First-principles data

| formula | symmetry | functional | remark | formation energy [eV per atom] | observed |
|---|---|---|---|---|---|
| Sn2AuNi | P-3m1 | LDA | - | -0.31 | - |
| TlY2RbSe4 | P-6m2 | vdW-DF-C09 | doubtful: it includes the strain energy of another functional's geometry | -1.70 | - |
| Al3InAs2SbP | Pm | r2SCAN | - | -0.45 | - |
| Al5Ga2As4Sb3 | R3m | MACE-MPA-0 (machine-learned potential) | - | -0.30 | - |
| Ni2Nb | Immm | LDA | doubtful: it includes the strain energy of another functional's geometry | -0.27 | - |
| Sn2GeSiO8 | C2/m | PBEsol | - | -1.91 | - |
| beta-divanadium nitride | - | r2SCAN | - | -1.09 | formation enthalpy = -264.5 kJ/mol, or -0.9138 eV/atom (298 K) |
| TlPbNaBr6 | P312 | PBEsol | - | -0.97 | - |
| Ag3K3P2 | R-3m | r2SCAN | - | -0.41 | - |
| NiMoTa2 | P4/mmm | optB88-vdW | doubtful: it includes the strain energy of another functional's geometry | -0.16 | - |
| MoWNb2C4 | P3m1 | r2SCAN-L | doubtful: it includes the strain energy of another functional's geometry | -0.23 | - |
| Y2ZnTiO6 | R-3 | HSE06 | - | -3.08 | - |
| Ru4Ti4C3N | I4mm | HSE06 | - | -0.75 | - |
| Ru2Ti2C3 | C2/m | OFR2 | doubtful: it includes the strain energy of another functional's geometry | -0.40 | - |
| Ni10FeMn | C2/m | PBEsol | - | -0.06 | - |
| RbCsSi2H4 | P1 | PBEsol | - | -0.14 | - |
| CoTiSi | P-62m | HSE06 | doubtful: it includes the strain energy of another functional's geometry | -0.64 | - |
| Ti2CP | P63/mmc | PBEsol | - | -1.11 | - |
| PtTe5 | Cmmm | optPBE-vdW | - | -0.12 | - |
| NiAu2Zn | I-4m2 | MACE-MPA-0 (machine-learned potential) | - | -0.09 | - |
| NbHf2LaO8 | I-4 | MACE-MPA-0 (machine-learned potential) | - | -3.39 | - |
| Sn3RhIr2Mn3Ti3 | Imm2 | RPA@r2SCAN | - | -0.51 | - |
| calcium fluosilicate | R-3 | vdW-DF3-opt1 | - | -3.62 | CaSiF6 (tetragonal): formation enthalpy = -2824 kJ/mol (298.15 K) |
| SnCa2GeTe4 | P2/m | PBEsol | - | -0.86 | - |